DFT results

formula, case, method, remark, "optical (conductivity) effective mass of electrons in the a direction (undoped host, RBA, same carrier density) [m_0]", m*_opt along b (rigid-band model of the undoped host at the same electron density) [m_0], "optical effective mass along the c axis (undoped host, rigid bands, same electron concentration) [m_0]"
MgZnO2 (Pmc21) with 3.12% of the O sites occupied by H (1.3×10²¹ cm⁻³), "ordered alloy, periodic array of neutral dopants, site beside 2 Mg and 2 Zn, at the undoped r2SCAN lattice, site symmetry m, no spin-orbit coupling", LAK on r2SCAN geometries, "the same calculation in HSE06 missed its lab check; another form is close in energy, and other methods may prefer it", 0.496, 0.514, 0.505